bare Ru(0001), reaction Hf(NMe2)4 → C8H23HfN4* + H* (by C-H scission; Hf(NMe2)4 = tetrakis(dimethylamido)hafnium) at a full inhibitor layer of (dimethylamino)dimethyl(octyl)silane (bound by SiMe2(nOct)(NMe2) → SiC12H28N* + ½ H2; 1.9 per nm²), less one molecule per cell,, 1.57 nm² cell
functional: r²SCAN+rVV10
remark: an unconfirmed saddle; the inhibitors move aside, over an unknown barrier; the reference layer relaxed to a lower form
C–H distance between the reacting atoms in the transition state: 1.64 Å
H–Ru distance between the reacting atoms in the transition state: 1.75 Å
C–Ru distance between the reacting atoms in the transition state: 2.47 Å

clean (110) facet of W, reaction Hf(NEtMe)4 → C12H31HfN4* + H* (by C-H scission; Hf(NEtMe)4 = tetrakis(ethylmethylamido)hafnium) at a full inhibitor layer of aniline (bound by aniline → C6H6N* + ½ H2; 2.7 per nm²), less one molecule per cell,, lateral cell area: 1.48 nm²
functional: r²SCAN+rVV10
remark: an unconfirmed saddle
C–H distance between the reacting atoms in the transition state: 1.54 Å
H–W distance between the reacting atoms in the transition state: 1.82 Å
C–W distance between the reacting atoms in the transition state: 2.56 Å